{"formula": "La₄IrTeSe₂", "sg": "P2/m, monoclinic", "xc": "r²SCAN+rVV10", "nearest neighbours (La–Ir) [Å]": 2.86, "nearest neighbours (La–Se) [Å]": 2.99, "nearest neighbours (La–Te) [Å]": 3.15}
{"formula": "AcCrGeO₆", "sg": "P3̄1c, trigonal", "xc": "r²SCAN+U", "nearest neighbours (Cr–O) [Å]": 1.86, "nearest neighbours (Ge–O) [Å]": 1.88, "nearest neighbours (Ac–O) [Å]": 2.54}
{"formula": "C₆H₃O₂NCl₂", "sg": "P1̄, triclinic", "xc": "r²SCAN+rVV10", "nearest neighbours (C–H) [Å]": 1.08, "nearest neighbours (O–N) [Å]": 1.22, "nearest neighbours (C–C) [Å]": 1.38, "nearest neighbours (C–Cl) [Å]": 1.72}
{"formula": "K2TeSe3", "sg": "P21/c", "xc": "r²SCAN+rVV10", "nearest neighbours (Te–Se) [Å]": 2.50, "nearest neighbours (K–Se) [Å]": 3.26}
{"formula": "K₅SiO₄(OH)", "sg": "C2/m, monoclinic", "xc": "r²SCAN", "nearest neighbours (H–O) [Å]": 0.96, "nearest neighbours (Si–O) [Å]": 1.65, "nearest neighbours (K–O) [Å]": 2.59}
{"formula": "SrLaPd2Sb2", "sg": "P-3m1", "xc": "r²SCAN+rVV10", "nearest neighbours (Pd–Sb) [Å]": 2.63, "nearest neighbours (La–Pd) [Å]": 3.36, "nearest neighbours (Sr–Sb) [Å]": 3.46}
{"formula": "SiTeSe", "sg": "C2/m", "xc": "r²SCAN+rVV10", "nearest neighbours (Si–Se) [Å]": 2.27, "nearest neighbours (Si–Te) [Å]": 2.51}
{"formula": "IrBr₂Cl₆", "sg": "C2/c, monoclinic", "xc": "r²SCAN+rVV10", "nearest neighbours (Ir–Cl) [Å]": 2.26, "nearest neighbours (Br–Cl) [Å]": 2.36}
{"formula": "ScVRh4Ga2", "sg": "P4/mmm", "xc": "r²SCAN", "nearest neighbours (Rh–Ga) [Å]": 2.62, "nearest neighbours (V–Rh) [Å]": 2.62, "nearest neighbours (Sc–Rh) [Å]": 2.67}
{"formula": "copper gold fluoride (Cu₂AuF₈)", "sg": "C2/m, monoclinic", "xc": "r²SCAN+U+rVV10", "nearest neighbours (Cu–F) [Å]": 1.78, "nearest neighbours (Au–F) [Å]": 1.92}
{"formula": "Rh-Au-Bi compound RhAuBi₂", "sg": "P3̄m1, trigonal", "xc": "r²SCAN", "nearest neighbours (Rh–Au) [Å]": 2.80, "nearest neighbours (Rh–Bi) [Å]": 2.81}
{"formula": "CaPtZn2Ga", "sg": "Imm2", "xc": "r²SCAN", "nearest neighbours (Zn–Ga) [Å]": 2.49, "nearest neighbours (Pt–Ga) [Å]": 2.50, "nearest neighbours (Zn–Zn) [Å]": 2.51, "nearest neighbours (Ca–Zn) [Å]": 3.16}
{"formula": "cesium sodium tungsten chloride (Cs₂NaWCl₆)", "sg": "Fm3̄m, cubic", "xc": "r²SCAN+U+rVV10", "nearest neighbours (W–Cl) [Å]": 2.47, "nearest neighbours (Na–Cl) [Å]": 2.71, "nearest neighbours (Cs–Cl) [Å]": 3.67}
{"formula": "Nb-Rh-Pt compound NbRhPt", "sg": "Cmcm, orthorhombic", "xc": "r²SCAN", "nearest neighbours (Nb–Rh) [Å]": 2.65, "nearest neighbours (Pt–Pt) [Å]": 2.74}
{"formula": "Y₂MnSbO₇", "sg": "Imma, orthorhombic", "xc": "r²SCAN+U", "nearest neighbours (Mn–O) [Å]": 1.94, "nearest neighbours (Sb–O) [Å]": 1.96, "nearest neighbours (Y–O) [Å]": 2.19}
{"formula": "cesium gold mercury chloride (Cs₂AuHgCl)", "sg": "P4/nmm, tetragonal", "xc": "r²SCAN+rVV10", "nearest neighbours (Au–Hg) [Å]": 3.01, "nearest neighbours (Cs–Cl) [Å]": 3.38}
{"formula": "NaEuP₂O₇", "sg": "P2₁/c, monoclinic", "xc": "r²SCAN", "nearest neighbours (P–O) [Å]": 1.50, "nearest neighbours (Na–O) [Å]": 2.22, "nearest neighbours (Eu–O) [Å]": 2.34}
{"formula": "Ta₃AsTe₃", "sg": "P6₃/m, hexagonal", "xc": "r²SCAN", "nearest neighbours (Ta–As) [Å]": 2.67, "nearest neighbours (Ta–Te) [Å]": 2.75}
{"formula": "Mg-Ni-Ga compound Mg₃NiGa₃", "sg": "C2/m, monoclinic", "xc": "r²SCAN", "nearest neighbours (Ni–Ga) [Å]": 2.34, "nearest neighbours (Ga–Ga) [Å]": 2.52, "nearest neighbours (Mg–Ga) [Å]": 2.71, "nearest neighbours (Mg–Ni) [Å]": 2.79}
{"formula": "Mg-Cu-Al compound Mg₆Cu₂Al", "sg": "Immm, orthorhombic", "xc": "r²SCAN", "nearest neighbours (Cu–Cu) [Å]": 2.42, "nearest neighbours (Cu–Al) [Å]": 2.61, "nearest neighbours (Mg–Cu) [Å]": 2.62, "nearest neighbours (Mg–Al) [Å]": 2.90}
{"formula": "C11H10N2O3", "sg": "P-1", "xc": "r²SCAN+rVV10", "nearest neighbours (C–H) [Å]": 1.08, "nearest neighbours (C–O) [Å]": 1.22, "nearest neighbours (O–N) [Å]": 1.23, "nearest neighbours (C–N) [Å]": 1.24, "nearest neighbours (C–C) [Å]": 1.38}
{"formula": "Ni-Pt-Ga compound NiPt₆Ga₂", "sg": "C2/m, monoclinic", "xc": "r²SCAN", "nearest neighbours (Pt–Ga) [Å]": 2.55, "nearest neighbours (Ni–Pt) [Å]": 2.57}
{"formula": "Au-Zn-Al compound Au₁₂Zn₅Al₂", "sg": "C2/m, monoclinic", "xc": "r²SCAN", "nearest neighbours (Au–Al) [Å]": 2.54, "nearest neighbours (Au–Zn) [Å]": 2.65}
{"formula": "Ni2MnIn", "sg": "I4/mmm", "xc": "r²SCAN", "nearest neighbours (Ni–In) [Å]": 2.62, "nearest neighbours (Ni–Mn) [Å]": 2.62}
{"formula": "Y-Pd-Ga compound Y₅Pd₂Ga", "sg": "I4/mcm, tetragonal", "xc": "r²SCAN", "nearest neighbours (Pd–Pd) [Å]": 2.89, "nearest neighbours (Y–Pd) [Å]": 2.97, "nearest neighbours (Y–Ga) [Å]": 3.23}
{"formula": "AuIn2PuO8", "sg": "C2/m", "xc": "r²SCAN", "nearest neighbours (Pu–O) [Å]": 1.82, "nearest neighbours (Au–O) [Å]": 1.98, "nearest neighbours (In–O) [Å]": 2.12}
{"formula": "La5Co", "sg": "C2/m", "xc": "r²SCAN", "nearest neighbours (La–Co) [Å]": 2.69, "nearest neighbours (La–La) [Å]": 3.48}
{"formula": "C14H8N2O6U", "sg": "P-1", "xc": "r²SCAN+rVV10", "nearest neighbours (H–C) [Å]": 1.08, "nearest neighbours (C–O) [Å]": 1.26, "nearest neighbours (N–N) [Å]": 1.26, "nearest neighbours (C–C) [Å]": 1.38, "nearest neighbours (U–O) [Å]": 1.78}
{"formula": "Y-Rh-Ga compound Y₃Rh₅Ga₂", "sg": "P4/mbm, tetragonal", "xc": "r²SCAN", "nearest neighbours (Rh–Ga) [Å]": 2.47, "nearest neighbours (Y–Ga) [Å]": 2.88, "nearest neighbours (Y–Rh) [Å]": 2.88}
{"formula": "Co-Pd-In compound CoPdIn₂", "sg": "P4/mmm, tetragonal", "xc": "r²SCAN", "nearest neighbours (Co–In) [Å]": 2.72, "nearest neighbours (Pd–In) [Å]": 2.82}
{"formula": "silver copper gallium selenide (Ag₂CuGaSe₄)", "sg": "I4̄, tetragonal", "xc": "r²SCAN", "nearest neighbours (Cu–Se) [Å]": 2.37, "nearest neighbours (Ga–Se) [Å]": 2.42, "nearest neighbours (Ag–Se) [Å]": 2.60}
{"formula": "Ta-Ir-Au compound TaIrAu", "sg": "Imm2, orthorhombic", "xc": "r²SCAN", "nearest neighbours (Ta–Ir) [Å]": 2.74, "nearest neighbours (Ir–Au) [Å]": 2.80}